First-principles data

Calculations on NaAcFeH6 (space group P3m1) with DFT-PBEsol yield an elastic constant C33 of 86.89 GPa, an elastic constant C44 of 19.77 GPa, a Poisson's ratio (Hill average) of 0.281, a longitudinal speed of sound in a polycrystal of 4.171 km/s, a transverse speed of sound in a polycrystal of 2.301 km/s and an elastic Debye temperature of 352.9 K.
Calculations on PoBiBr (space group P3m1) with rev-vdW-DF2 yield an elastic constant C33 of 31.67 GPa, an elastic constant C44 of 13.82 GPa and a Poisson's ratio (Hill average) of 0.276.